Task: estimate the HSE06 hybrid DFT result for the (101) surface of RbCaCl3 [P4/mbm] (8.7 Å film).
Answer: electron affinity χ 1.95 eV

Q: What does vdW-DF3-opt2 give for the (100) surface plane of Ge2 Mo1 Zr2 [P4/mbm, no. 127] (film 10.2 angstroms in thickness)?
A: The work function is 4.20 eV.

Q: What does r2SCAN meta-GGA give for a neutral Rh-on-Hf antisite in YHf2Rh3 [P4/mmm] (24-atom cell)?
A: The average displacement of first-nearest-neighbor atoms away from the defect site is 0.084 Å and the maximum host-atom displacement Δr$_{max}$ is 0.395 Å.

Q: What does HISS give for the (110) surface plane of O8 Ru3 Sr2 [C2/m, no. 12] (film 10.8 angstroms in thickness)?
A: The calculated E$_{g}$ is 2.78 eV.

Task: estimate the DFT (PBEsol) result for a neutral vacant Pt site in Ge2 Pt1 Zr2 [P4/mbm, no. 127] (30 atoms/cell) (remark: doubtful: the average over energy may be far from the value at the Fermi level itself, and can even change the other way).
Answer: density of states within about 0.4 eV of the Fermi energy 0.527 states/eV per atom

Q: What does DFT (PBEsol) give for a neutral vacant Cs site in Br6 Cr1 Cs2 K1 [Fm$\bar{3}$m, no. 225] (30-atom simulation cell, with respect to the elemental phases)?
A: The defect formation enthalpy ΔH$_{f}$ is 4.43 eV.

Task: estimate the MACE-MPA-0 (machine-learned potential) result for the (101) surface plane of Fe2 Ge2 Th1 [I4/mmm, no. 139] (film 7.5 angstroms in thickness).
Answer: E$_{surf}$ 1.37 J m-2

Q: What does DFT (PBEsol) give for the (11$\bar{2}$0) surface plane of Al1 C1 O1 Y1 [P6$_{3}$mc, no. 186] (film 8.6 angstroms in thickness)?
A: The E$_{surf}$ is 1.80 J m-2.